DFT results

Within PBEsol, Mg4ZnCdS6 (C2/m, No. 12) is found to have a direction-averaged hole mass mh (harmonic mean) of 0.808 mₑ, a Hill-averaged shear modulus GH of 47.33 GPa, a VRH Young's modulus of 119.0 GPa, a VRH Poisson's ratio of 0.257 and a vL (polycrystal) of 6.267 km/s.
CsLi2Sb (R-3m, No. 166) was studied in RPA@r2SCAN, where its formation energy equals -0.70 eV per atom.
Within r2SCAN, Cs2SCl4Br2 (I4/mmm) is found to have an effective mass of electrons of 0.60 mₑ.
Within PET-OMat-S (machine-learned potential), InGa2Al3As4Sb2 (Cm, No. 8) is found to have a formation energy of -0.27 eV per atom.
GeSi3 (P-4m2, No. 115) (+0.75% equibiaxial strain in (001)) was studied in HSE06, where its calculated smallest valence-to-conduction band gap at the same k-point equals 1.147 eV.
P2OS2 (Cmc21) was studied in rVV10, where its formation energy equals -0.55 eV per atom.
HfS2 (hafnium(IV) sulfide) (R-3m, No. 166) was studied in r2SCAN+D3(BJ), where its frequency of the lowest Γ-point optical mode (negative values denote imaginary frequencies) equals 158.0 1/cm.
YCrF6 (R-3) was studied in WC, where its largest single-site spin moment (m_max) equals 2.688 μ_B.
Within MS1, BaIrPdO6 (P312, No. 149) (-1.6% equibiaxial strain in (0001)) is found to have an average volume per atom of 15.1 Å^3/atom.
yttrium hypocarbide electride was studied in HISS, where its density of states within about 0.2 eV of the Fermi energy equals 0.372 states/eV per atom and its avg. Fermi velocity vF equals 1.965 10⁵ m/s.
Ba2SeTe (R-3m, No. 166) (fixed Pb2SeTe cell) was studied in HSE06, where its calculated bandgap energy equals 1.72 eV.
Pt2Mo-type MoNi2 (-4.5% equibiaxial strain in (001)) was studied in HSE06, where its average volume per atom equals 11.3 Å^3/atom.
V4Rh4Ga2BiSb (I-4, No. 82) (fixed Nb4Rh4Ga2BiSb cell) was studied in HSE06, where its calculated smallest valence-to-conduction band gap at the same k-point equals 1.219 eV.
YNiRh (P-6m2, No. 187) (fixed YNiCu cell) was studied in HISS, where its magnetic moment per atom equals 0.02 μB per atom.
TaC2 (P6/mmm) (on the lattice of TaB2) was studied in PBEsol, where its average nearest-neighbor distance equals 1.995 Å and its average distance from the C site to its 3 nearest neighbors equals 1.782 Å.
Within PET-OMat-S (machine-learned potential), SrCaNb2B8 (Immm) is found to have an average volume per atom of 10.9 Å^3/atom.
In4NPAs2 (R3m, No. 160) (-1% strain applied along the [1-100] axis) was studied in SevenNet-0 (machine-learned potential) (remark: without LO-TO splitting), where its highest phonon wavenumber at q = 0 (without LO–TO splitting) equals 457 1/cm.
Within PBEsol, NbPt2 (Cmcm) (remark: without LO-TO splitting) is found to have a highest phonon wavenumber at q = 0 (without LO–TO splitting) of 208 1/cm.
Within PET-OMat-S (machine-learned potential), Hf2ZrGa3Al6 (Fmmm, No. 69) is found to have a frequency of the lowest Γ-point optical mode (negative values denote imaginary frequencies) of 66.77 1/cm.
Cd2TeS (P-4m2, No. 115) was studied in r2SCAN, where its orientation-averaged phonon thermal conductivity at room temperature equals 4.964 W/m-K, its phonon thermal conductivity perpendicular to the c-axis at room temperature equals 5.318 W/m-K, its lattice thermal conductivity parallel to c (300 K) equals 4.256 W/m-K and its average lattice thermal conductivity of the isotopically pure crystal at room temperature equals 5.055 W/m-K.
In experiments on InSb (F-43m), the thermal conductivity is 18 W/(m K) (zincblende, 298 K). zinc-blende indium monoantimonide (F-43m, No. 216) was studied in PET-MAD-S 1.6+D3(BJ) (machine-learned potential), where its orientation-averaged phonon thermal conductivity at room temperature equals 16.89 W/m-K and its average lattice thermal conductivity of the isotopically pure crystal at room temperature equals 17.00 W/m-K.
Be3ZnSeTe3 (Pm, No. 6) (+1% equibiaxial strain in (100)) was studied in GFN1-xTB (tight binding) (remark: without LO-TO splitting), where its highest phonon wavenumber at q = 0 (without LO–TO splitting) equals 651 1/cm.
Within HISS, Ta2PtPd (Cmmm, No. 65) is found to have a calculated bandgap energy of 0.00 eV.
Within PBEsol, Ba2SeH2 (I4/mmm, No. 139) (+1% equibiaxial strain in (100)) (remark: without LO-TO splitting) is found to have a highest phonon wavenumber at q = 0 (without LO–TO splitting) of 843 1/cm.